First-principles data

When Li5NCl2 (space group R-3m) (-1.5% uniaxial strain along [1-100]) is calculated with r2SCAN (remark: without LO-TO splitting), the highest phonon wavenumber at q = 0 (without LO–TO splitting) is 665 cm^-1.

We ran PBE on Ta₃C₂Si (space group P3̄m1) and found that its electronic density of states near the Fermi level (within about 0.2 eV) is 0.451 states/eV per atom.

We ran r2SCAN on AuCrO₂ (space group R3̄m) (fixed AgCrO₂ cell) and found that its average distance from each atom to its closest neighbor is 2.021 angstrom and its avg. NN distance at the Au site (2 neighbors) is 2.095 angstrom.

When Zn₂SbBr (space group P3m1) is calculated with PBEsol, the formation energy is -0.21 eV atom⁻¹.

We ran PBE on hcp Ti and found that its electronic density of states near the Fermi level (within about 0.2 eV) is 1.092 states/eV per atom and its ⟨v_F⟩ is 2.714 10⁵ m/s.

We ran PET-MAD-S 1.6 (machine-learned potential) on CuZnS₂ (space group P3m1) (+2% biaxial strain parallel to (0001)) (remark: without LO-TO splitting) and found that its highest phonon wavenumber at q = 0 (without LO–TO splitting) is 313 cm^-1.

We ran WC on NbTi (space group Pm3̄m) and found that its electronic density of states near the Fermi level (within about 0.2 eV) is 1.954 states/eV per atom and its ⟨v_F⟩ is 3.930 10⁵ m/s.

We ran HSE06@PBE on In₃GaSe₃S (space group P3m1) and found that its calculated band-gap energy is 1.11 eV.

When LaLuAl₂O₆ (space group R32) is calculated with SevenNet-0 (machine-learned potential), the atomic volume is 10.6 Å³ per atom.

We ran PBE+D3(BJ) on W₂Mo₂S₅Se₃ (space group Pm) (-2.4% strain applied along the [100] axis) and found that its electron band mass is 0.69 m_e.

We ran HSE06 on Ga₃B₂NP₄ (space group R3m) (+6.75% shear deformation between [0001] and [112̄0]) and found that its calculated lowest direct band-gap energy E_dir is 0.466 eV.

We ran PBEsol on ThO2 (space group P42/mnm) and found that its formation energy is -3.73 eV atom⁻¹. In experiments on ThO2 (fluorite, Fm-3m), the formation enthalpy is -293 kcal/mol (298 K).